Calculations on Sc3InS6 [R3] with r2SCAN's bands fitted to HSE06's (with spin-orbit coupling) yield a HSE06 band gap of the underlying bands, including spin–orbit coupling of 2.38 eV.
With G0W0 from r2SCAN, we obtain for intermetallic AgHg3 [Pm-3m, #221] a G0W0 electron lifetime at 2 eV of 12.0 fs, a G0W0 electron inelastic scattering length at 2 eV of 16.3 nm, a G0W0 electron inelastic scattering length at 5 eV of 3.9 nm, an inelastic lifetime τ of 2 eV holes in the G0W0 approximation of 9.3 fs and a G0W0 hole inelastic mean free path at 2 eV of 9.4 nm.